WCo2Si (Fm-3m)
functional: r2SCAN
electronic density of states near the Fermi level (within about 0.2 eV): 0.365 states/eV per atom
mean Fermi velocity ⟨v_F⟩: 3.672 10⁵ m/s
degree of spin polarisation around E_F: 61.63 %
largest single-site spin moment (m_max): 1.492 μ_B

TaNbN (Cm, monoclinic), +0.8% biaxial strain in the (001) plane
functional: PBE
electronic density of states near the Fermi level (within about 0.2 eV): 0.390 states/eV per atom
strain energy: 2.268 meV atom⁻¹
average in-plane stress (tensile positive): 3.428 GPa

TiNi2In (Fm-3m), +1.5% biaxial strain in the (001) plane
functional: optB86b-vdW
electronic density of states near the Fermi level (within about 0.2 eV): 0.893 states/eV per atom
mean Fermi velocity ⟨v_F⟩: 2.717 10⁵ m/s

TaMoC2 (Pmm2, orthorhombic)
functional: r2SCAN
electronic density of states near the Fermi level (within about 0.2 eV): 0.597 states/eV per atom
mean Fermi velocity ⟨v_F⟩: 3.787 10⁵ m/s

LuAu2In (Fm-3m), +1.5% biaxial strain in the (001) plane
functional: PBEsol
electronic density of states near the Fermi level (within about 0.2 eV): 0.403 states/eV per atom
mean Fermi velocity ⟨v_F⟩: 8.869 10⁵ m/s

TiYAl2O6 (P4/mmm)
functional: r2SCAN
electronic density of states near the Fermi level (within about 0.2 eV): 0.132 states/eV per atom
degree of spin polarisation around E_F: 100 %
largest single-site spin moment (m_max): 1.068 μ_B

rock-salt HfC (Fm-3m)
functional: MS2
electronic density of states near the Fermi level (within about 0.2 eV): 0.132 states/eV per atom

TiMoN (I-4m2, tetragonal)
functional: WC
electronic density of states near the Fermi level (within about 0.2 eV): 0.520 states/eV per atom

CoCuAl2 (P4/mmm, tetragonal)
functional: PBE
electronic density of states near the Fermi level (within about 0.2 eV): 0.504 states/eV per atom
mean Fermi velocity ⟨v_F⟩: 4.240 10⁵ m/s

Ta2Nb2MoC5 (Imm2, orthorhombic)
functional: PBEsol
electronic density of states near the Fermi level (within about 0.2 eV): 0.429 states/eV per atom

B2 NiGa (Pm-3m, cubic)
functional: PBE+SOC
electronic density of states near the Fermi level (within about 0.2 eV): 0.457 states/eV per atom

YH3 (Fm-3m, cubic), +2.4% biaxial strain in the (001) plane, other dimensions held
functional: r2SCAN
remark: doubtful
electronic density of states near the Fermi level (within about 0.2 eV): 0.053 states/eV per atom